clean Cu(111), surface Cu atom (bonded to 9 Cu, and to O of the adsorbate; level with the adsorbate-free surface's top heavy atom; one of 3 alike) beside intact adsorbed OCH3, surface concentration Γ = 1.14 nm⁻² | r2SCAN+rVV10 | shortest bond length Cu-Cu: 2.46 Å | longest bond length Cu-Cu: 2.67 Å | bond length Cu-O (to the adsorbate): 2.00 Å